First-principles data

cubic ordered GaAs0.75P0.25 (P-43m) | r2SCANh | net magnetic moment μ: 0.0 Bohr magnetons per atom
La8Ga7RhO24 (P-1) | hybrid DFT (HSE06) | enthalpy of formation: -2.7 eV atom⁻¹
Cd2SeS (P3m1) | DD-r2SCANH with spin-orbit coupling | calculated band gap: 2.0 eV
orthorhombic Bi3FeO6 (Cmc21) | DFT (r2SCAN) | enthalpy of formation: -1.3 eV atom⁻¹
tetragonal ordered Cd0.5Zn0.5Te (112) surface (P-4m2) | RPBE (remark: relaxed again to a volume 9% larger than its try's) | DFT-RPBE CO adsorption energy: -0.04 eV
tetragonal PrAgOSe (P4/nmm) | hybrid DFT (HSE06) (remark: 4f levels left out) | calculated band gap: 2.1 eV
tetragonal HfMnIr2 (P4/mmm) | DFT (r2SCAN) | atomic volume: 16 Å³/atom
skutterudite RhSb3 (100) surface | r2SCAN+rVV10 | work function: 4.7 eV
tetragonal Y7ScPd40Sn8 (I4/mmm) | DFT (r2SCAN) | net magnetic moment μ: 0.0 Bohr magnetons per atom
NiIrCl6 (C2) | r2SCAN+rVV10 | rigidity modulus: 15 GPa | Young modulus: 37 GPa
tetragonal CaTmIn6 (001) surface (P4/mmm) | RPBE | H adsorption energy (RPBE): 0.12 eV
tetragonal Ta8Mn (110) surface (I4/mmm) | DFT (r2SCAN) | specific surface energy: 2.4 J m⁻²
monoclinic Cu2SnSe2S (Cc) | DFT (r2SCAN) | rigidity modulus: 26 GPa | Young modulus: 70 GPa
orthorhombic TiPtSi (101) surface (Pnma) | DFT (r2SCAN) | work function: 4.2 eV
MgCo7Pd24 (Pm-3m) | DFT (r2SCAN) | calculated band gap: 0.0 eV
orthorhombic LiRu3Al4 (Pmmm) | DFT (r2SCAN) | crystal density: 6.46 g/cm3 | formation energy ΔEcp relative to the most competing phases: 23 meV per atom | energy of cohesion: 5.00 eV atom⁻¹ | total DOS at the Fermi energy: 0.33 per eV per atom
KMgIn3 (I-4m2), (101) surface | DFT (r2SCAN) (remark: on the second side of (101), next to In and Mg) | r2SCAN activation energy for H2 dissociation from the gas phase: 0.645 eV | H2 dissociated-state energy with the fragments next to each other (r2SCAN meta-GGA): -0.16 eV | ETS(H2 dissociation, r²SCAN): 0.65 eV
triclinic Cs3Cu4Hg(SO4)8 (P1) | r2SCAN+U | crystal density: 3.83 g/cm3 | formation energy ΔEcp relative to the most competing phases: 66 meV per atom
orthorhombic Re3Fe13 (011) surface (Amm2) | DFT (r2SCAN) | specific surface energy: 2.8 J m⁻²
monoclinic SnHPO3 (Cc) | r2SCAN+rVV10 | rigidity modulus: 20 GPa | Young modulus: 46 GPa
monoclinic Ag8Cu8Zn8RhSn7Se32 (C2) | r2SCAN+rVV10 | atomic volume: 24 Å³/atom
monoclinic SbB3O6 (C2) | DFT (r2SCAN) | crystal density: 3.76 g/cm3 | energy of cohesion: 6.10 eV atom⁻¹
Pm4HgSe3 (I4/mmm) | r2SCAN+rVV10 | rigidity modulus: 41 GPa | Young modulus: 104 GPa
hexagonal Ru3Ir (0001) surface (P63/mmc) | RPBE | DFT-RPBE adsorption energy Ead of molecularly adsorbed H2O: -0.18 eV